DFT results

| crystal | symmetry | system | theory | lowest zone-center optical phonon frequency (negative if imaginary) [cm⁻¹] |
|---|---|---|---|---|
| Br₆MgV₂ | C2/m, no. 12 | at the lattice parameters of MgV₂Cl₆ | r²SCAN+D3(BJ) | 68.26 |
| B₆Cr₃Mo₂W | C2, no. 5 | at the lattice parameters of Ta₃Mo₂WB₆ | MACE-MPA-0 (machine-learned potential) | 100.6 |